First-principles data

Formula	Space group	System	Functional	Smallest direct gap between the first and second conduction bands near the band edge (HSE06, no spin-orbit coupling, up to 5 eV) [eV]
Sr2GaTaO6 (strontium gallium tantalum oxide)	I4/m, No. 87	carriers: electrons	HSE06	0.00
In4Se3S	R3m	carriers: electrons	HSE06	1.03